SrIr2In2 [I4/mmm] | DFT-PBEsol | elastic constant C33: 176.4 GPa | elastic constant C44: 33.81 GPa | Poisson's ratio (Hill average): 0.367 | longitudinal speed of sound in a polycrystal: 3.784 km/s | transverse speed of sound in a polycrystal: 1.736 km/s | elastic Debye temperature: 207.8 K
La2Zn2GeSn [P-6m2, no. 187] | DFT-PBEsol | elastic constant C33: 95.25 GPa | elastic constant C44: 54.08 GPa | Drude plasma energy (mean over directions): 3.404 eV | Drude plasma energy (in the basal plane): 3.706 eV | Drude plasma energy (along c): 2.699 eV | resistivity times mean free path, ρλ (mean over directions): 16.78 10⁻¹⁶ Ω m²